Computed values

## tetragonal NbCoAl (space group I4mm, tetragonal), Ta(Nb), 1/9 substitution
r²SCAN results
cell length a: 2.898 Å
c-axis lattice parameter: 10.15 Å
⟨d⟩ from the doped site to its 14 NNs: 2.865 Å
atomic volume change ΔΩ/Ω0: -0.095 %

## tetragonal BeZn3Se4 (space group I-42m, tetragonal), B(Be), 1/4 substitution
r²SCAN results
cell length a: 5.573 Å
c-axis lattice parameter: 10.92 Å
⟨d⟩ from the doped site to its 4 NNs: 2.132 Å
atomic volume change ΔΩ/Ω0: -0.270 %

## trigonal TiSi2 (titanium disilicide) (space group P3212, trigonal), Ni(Si), 1/18 substitution
r²SCAN results
cell length a: 4.702 Å
c-axis lattice parameter: 6.565 Å
⟨d⟩ from the doped site to its 10 NNs: 2.629 Å
atomic volume change ΔΩ/Ω0: -0.092 %

## Ca2C2At (space group C2/c)
r²SCAN results
cell length a: 15.26 Å
lattice parameter b: 4.308 Å
c-axis lattice parameter: 7.272 Å
density: 4.459 g/cm³
mean distance to the closest neighbouring atom: 2.165 Å
β angle of the conventional unit cell: 101.8 degrees

## monoclinic In8P2SnAs5 (space group P2, monoclinic), middle impurity pair
r²SCAN results
cell length a: 8.606 Å
lattice parameter b: 12.51 Å
c-axis lattice parameter: 8.495 Å
shortest Sn–Sn distance: 6.038 Å

## monoclinic In2Te3 (diindium tritelluride) (space group Cm, monoclinic)
PBEsol results
cell length a: 7.532 Å
lattice parameter b: 13.08 Å
c-axis lattice parameter: 4.360 Å

## Sr4Zn (space group I4/mmm), Cu substituting for Zn, 1 in 5
r²SCAN results
cell length a: 4.021 Å
c-axis lattice parameter: 27.41 Å
⟨d⟩ from the doped site to its 8 NNs: 3.360 Å
atomic volume change ΔΩ/Ω0: -0.734 %

## GaAl3N4 (space group R3m)
r²SCAN results
cell length a: 3.112 Å
c-axis lattice parameter: 61.01 Å

## NaCl-type uranium arsenide, Zr(U), 1/16 substitution
PBEsol results
cell length a: 5.667 Å
⟨d⟩ from the doped site to its 6 NNs: 2.780 Å
atomic volume change ΔΩ/Ω0: -1.049 %

## orthorhombic Pt5Zn3 (space group Cmmm, orthorhombic), Hg(Zn) (next to 8 Pt and 4 Zn), doped with 16.7% mercury
r²SCAN results
cell length a: 7.564 Å
lattice parameter b: 7.926 Å
c-axis lattice parameter: 3.996 Å
⟨d⟩ from the doped site to its 12 NNs: 2.819 Å
atomic volume change ΔΩ/Ω0: 3.152 %

## hexagonal MoVS2Se2 (space group P-6m2, hexagonal)
r²SCAN+rVV10 results
cell length a: 3.247 Å
c-axis lattice parameter: 12.57 Å

## Sr2CoTeO6 (space group P21/c), Ni substituting for Co, 1 in 4
r²SCAN results
cell length a: 5.638 Å
lattice parameter b: 5.606 Å
c-axis lattice parameter: 9.720 Å
⟨d⟩ from the doped site to its 6 NNs: 2.080 Å
atomic volume change ΔΩ/Ω0: -0.376 %

## trigonal CoAuSn2 (space group P-3m1, trigonal), Cu(Au), doped with 25% copper
r²SCAN results
cell length a: 4.075 Å
c-axis lattice parameter: 5.257 Å
⟨d⟩ from the doped site to its 8 NNs: 2.718 Å
atomic volume change ΔΩ/Ω0: -1.785 %

## hexagonal ErH3O3 (space group P63/m, hexagonal)
PBEsol results
remark: not the ground state
cell length a: 6.202 Å
c-axis lattice parameter: 3.479 Å
density: 6.255 g/cm³
mean distance to the closest neighbouring atom: 1.176 Å
smallest interatomic separation: 0.976 Å
measured: a = 6.232, c = 3.518 Å (hexagonal), density 6.09 g/cm³ (single crystal, pycnometer)

## tetragonal LaScZn2 (space group P4/mmm, tetragonal)
r²SCAN results
cell length a: 3.494 Å
c-axis lattice parameter: 7.247 Å
density: 5.904 g/cm³
mean distance to the closest neighbouring atom: 2.971 Å
smallest interatomic separation: 2.864 Å

## Ir4Cu (space group I4/m), Ag substituting for Ir, 6.25% Ag
r²SCAN results
cell length a: 6.024 Å
c-axis lattice parameter: 3.823 Å
⟨d⟩ from the doped site to its 12 NNs: 2.728 Å
atomic volume change ΔΩ/Ω0: 0.855 %

## RhBr3 (rhodium tribromide), Te(Br) in a sheet, 1/24 substitution
HSE06 results
cell length a: 6.370 Å
thickness excluding van der Waals radii: 2.924 Å
⟨d⟩ from the doped site to its 2 NNs: 2.540 Å
relative change in area per atom: 0.610 %

## tetragonal ZnAl2Se4 (zinc aluminum selenide) (space group I-42m, tetragonal)
r²SCAN results
cell length a: 5.449 Å
c-axis lattice parameter: 11.31 Å

## tetragonal Co2CuSi2 (space group P4/mbm, tetragonal)
r²SCAN results
cell length a: 6.551 Å
c-axis lattice parameter: 2.568 Å

## hcp Ag (space group P63/mmc), Ta substituting for Ag, 1 in 36
r²SCAN results
cell length a: 2.904 Å
c-axis lattice parameter: 4.750 Å
⟨d⟩ from the doped site to its 12 NNs: 2.889 Å
atomic volume change ΔΩ/Ω0: -0.044 %

## 1T-platinum(IV) sulfide, Te(Pt), 1/9 substitution
r²SCAN+rVV10 results
cell length a: 3.553 Å
c-axis lattice parameter: 5.468 Å
⟨d⟩ from the doped site to its 6 NNs: 2.614 Å
atomic volume change ΔΩ/Ω0: 5.287 %

## TiMo2S5Se, I substituting for S (site 1 of 5) in a sheet, 1 in 15
r²SCAN results
cell length a: 3.264 Å
lattice parameter b: 17.12 Å
thickness excluding van der Waals radii: 3.590 Å
⟨d⟩ from the doped site to its 3 NNs: 2.756 Å
relative change in area per atom: 1.206 %

## tetragonal W4MoO12 (space group I4/mmm, tetragonal), Ta(W), 1/8 substitution
r²SCAN results
cell length a: 7.581 Å
c-axis lattice parameter: 7.255 Å
⟨d⟩ from the doped site to its 6 NNs: 1.970 Å
atomic volume change ΔΩ/Ω0: 0.302 %

## USbTe (space group P4/nmm), Zr substituting for U, 1 in 8
PBEsol results
cell length a: 4.232 Å
c-axis lattice parameter: 8.811 Å
⟨d⟩ from the doped site to its 9 NNs: 3.084 Å
atomic volume change ΔΩ/Ω0: -0.910 %